When the reaction C-C + HBr → C-Br + H-C of one molecule with one C-C bond in hydrogenated amorphous carbon (a-C:H, 36 at.% H, C$_{96}$H$_{54}$ cell) (at one 1.58 Å bond picked for a low transition state, with the attacked C bonded to 4 C, and the leaving C to 1 H and 2 C at angles of 110° and 125° to the bond, with the molecule beside it, before it reacts) is calculated with r2SCAN+rVV10 (remark: the glass is a bond-switching model; the molecule is no longer intact at the start), the internuclear distance r(C–C), attacked atom to leaving atom is 1.59 Å, the C–Br distance (attacked atom to the molecule's Br) is 4.63 Å, the distance of the transferred hydrogen atom from the molecule's bromine atom is 2.45 Å and the r(leaving C···transferred H) is 1.10 Å.